AM05 predicts that NbWCo6 (P-6m2) (remark: doubtful: it includes the strain energy of another functional's geometry) has an E_form of -0.16 eV atom⁻¹. MACE-MPA-0 (machine-learned potential) gives CrMoN2 (P-3m1) an E_form of -0.44 eV atom⁻¹. PBE+U predicts that NiSrSe2O6 (C2/c) has an E_form of -1.76 eV atom⁻¹. PET-OMAD-S (machine-learned potential) gives Pb4MgS3Se2 (Cm) an E_form of -0.69 eV atom⁻¹. revPBE predicts that Ga2GeSiO7 (Cm) (remark: doubtful: it includes the strain energy of another functional's geometry) has an E_form of -1.80 eV atom⁻¹. DFT-r2SCAN predicts that ordered Sc0.8In0.2N (R-3m) has an E_form of -1.73 eV atom⁻¹. DFT (LDA) gives MoTaS2Te2 (P3m1) an E_form of -0.70 eV atom⁻¹. DFT-PBEsol gives AlInO3 (R3) an E_form of -2.28 eV atom⁻¹. DFT-PBEsol gives NaH6TeO6F (R3) an E_form of -1.32 eV atom⁻¹. rSCAN predicts that SnRuPb2O6 (P4/mmm) (remark: doubtful: it includes the strain energy of another functional's geometry) has an E_form of -1.34 eV atom⁻¹. SevenNet-l3i5 (machine-learned potential) gives Ga3InN2As2 (Pm) an E_form of -0.07 eV atom⁻¹. MS2 predicts that Ru2GeSi (Pmn21) (remark: doubtful: it includes the strain energy of another functional's geometry) has an E_form of -0.37 eV atom⁻¹.